Calculated properties

## Ca3Pd7Bi4 (space group C2/m, No. 12)
DFT-r2SCAN results
N(E_F) including spin-orbit coupling: 0.39 per eV per atom